Simulation summary

Y4BiP3S4 in I-42m was studied in PET-OMat-S (machine-learned potential) (remark: doubtful: the cell and its end members may not have kept one structure), where its mixing energy relative to YBiS and YPS in the P4/nmm structure equals 17.17 meV per atom.